First-principles data

LaAs2 (lanthanum diarsenide) (Cc), P_As center, Wyckoff position 4a at (0.32, 0.37, 0.97), chemical potentials most favourable to the defect
functional: r2SCAN with HSE06 band edges
defect formation energy at the valence band maximum (q = 0): 0.09 eV